{"compound": "ScNiP (210)", "space_group": "Pnma, no. 62", "method": "PET-MAD", "ΔE_ads of undissociated CH4 (relaxed and computed with an ML potential) [eV]": -0.34, "MLIP energy of adjacent coadsorbed CH4 fragments (MLIP-relaxed structures) [eV]": 0.15}
{"compound": "YIrGe2", "space_group": "Immm", "system": "(001) surface", "method": "PET-MAD", "ΔE_ads of undissociated CH4 (relaxed and computed with an ML potential) [eV]": -0.42}
{"compound": "Zr2Ni2SnSb (101)", "space_group": "P-4m2, no. 115", "method": "PET-MAD", "ΔE_ads of undissociated CH4 (relaxed and computed with an ML potential) [eV]": -0.59, "MLIP energy of adjacent coadsorbed CH4 fragments (MLIP-relaxed structures) [eV]": -1.42}
{"compound": "ThRhP (10-12)", "space_group": "P6_3/mmc, no. 194", "method": "PET-MAD", "ΔE_ads of undissociated CH4 (relaxed and computed with an ML potential) [eV]": -0.32}
{"compound": "ThIrGe2 (110)", "space_group": "Cmcm, no. 63", "method": "PET-MAD", "ΔE_ads of undissociated CH4 (relaxed and computed with an ML potential) [eV]": -0.60}
{"compound": "LuIrIn", "space_group": "Pnma", "system": "(210) surface", "method": "PET-MAD", "ΔE_ads of undissociated CH4 (relaxed and computed with an ML potential) [eV]": -0.36, "MLIP energy of adjacent coadsorbed CH4 fragments (MLIP-relaxed structures) [eV]": -0.26}
{"compound": "MgMo2CN2 (0001)", "space_group": "P6_3/mmc, no. 194", "method": "PET-MAD", "ΔE_ads of undissociated CH4 (relaxed and computed with an ML potential) [eV]": -0.15, "MLIP energy of adjacent coadsorbed CH4 fragments (MLIP-relaxed structures) [eV]": -1.09}
{"compound": "TbRhSn", "space_group": "P-62m", "system": "(11-21) surface", "method": "PET-MAD", "ΔE_ads of undissociated CH4 (relaxed and computed with an ML potential) [eV]": -0.40, "MLIP energy of adjacent coadsorbed CH4 fragments (MLIP-relaxed structures) [eV]": -0.31}